DFT results

compound; symmetry; theory; result
cesium lanthanum cadmium selenide (CsLaCdSe3); Cmcm; DFT-PBEsol; lowest zone-centre optic mode frequency (negative when imaginary) 26.73 cm-1
intermetallic NbMoPtAl5; Pmm2; PET-OMAD-S (machine-learned potential); lowest zone-centre optic mode frequency (negative when imaginary) 98.89 cm-1
intermetallic MoAu7; P-6m2; EAM (force field); lowest zone-centre optic mode frequency (negative when imaginary) 48.20 cm-1
C6H2B2F2Se4; P-1; r2SCAN+D3(BJ)-ATM; "lowest zone-centre optic mode frequency (negative when imaginary) 29.48 cm-1; direction-averaged optical dielectric constant 3.455; isotropically averaged refractive index n(λ → ∞) 1.859"
strontium lead selenide (SrPb2Se3); Immm; PET-OMAD-S (machine-learned potential); lowest zone-centre optic mode frequency (negative when imaginary) 42.92 cm-1
ZrPd5In; P4/mmm; DFT-HSE06; lowest zone-centre optic mode frequency (negative when imaginary) 102.1 cm-1
palladium silicide; P63/mmc; PET-OMAD-S (machine-learned potential); lowest zone-centre optic mode frequency (negative when imaginary) -124.6 cm-1
ordered Ta0.5Nb0.5N; Pc; PET-MAD-S 1.6 (machine-learned potential); lowest zone-centre optic mode frequency (negative when imaginary) 162.4 cm-1
intermetallic Pt3Cu2; R-3m; MEAM (force field); lowest zone-centre optic mode frequency (negative when imaginary) 42.04 cm-1
magnesium bismuth nitride (Mg4Bi2N); I4/mmm; DFT-PBEsol; lowest zone-centre optic mode frequency (negative when imaginary) 54.37 cm-1
intermetallic NiIr7; I4/mmm; DFT-PBEsol; lowest zone-centre optic mode frequency (negative when imaginary) 105.5 cm-1
intermetallic Pd3Al5; Pmmm; MACE-MPA-0 (machine-learned potential); lowest zone-centre optic mode frequency (negative when imaginary) 61.77 cm-1
RbCrTeO6; P312; PET-OMat-S (machine-learned potential); lowest zone-centre optic mode frequency (negative when imaginary) 63.44 cm-1
C6Si5Zr; P-4m2; GFN1-xTB (tight binding); lowest zone-centre optic mode frequency (negative when imaginary) 71.36 cm-1
FePt3Cd2; P4/mmm; DFT-HSE06; lowest zone-centre optic mode frequency (negative when imaginary) 52.71 cm-1
Ca6Si2NF; Fm-3m; DFT-PBEsol; lowest zone-centre optic mode frequency (negative when imaginary) -56.00 cm-1